With DFT (PBEsol), we obtain for Y2Au2S3O in Pm a formation energy of -1.5 eV/atom.
Calculations on TaWRu in Amm2 with SG4 (remark: doubtful: it includes the strain energy of another functional's geometry) yield a formation energy of 0.0 eV/atom.
Calculations on ZrPtRuZn in F-43m with TPSS (remark: doubtful: it includes the strain energy of another functional's geometry) yield a formation energy of -0.6 eV/atom.
Calculations on AuReO4 in I-4, No. 82 with mBEEF yield a formation energy of -1.0 eV/atom.
With DFT (PBEsol), we obtain for LuTi2Ga4 in I4/mmm, No. 139 a formation energy of -0.6 eV/atom.
Calculations on NbRh2Al in P4/mmm with PET-OMAD-S (machine-learned potential) yield a formation energy of -0.8 eV/atom.
Calculations on RaNiBr6 in R-3m, No. 166 with hybrid DFT (HSE06) yield a formation energy of -1.1 eV/atom.
With MACE-MPA-0 (machine-learned potential), we obtain for Rh2InSn3 in Fmm2, No. 42 a formation energy of -0.4 eV/atom.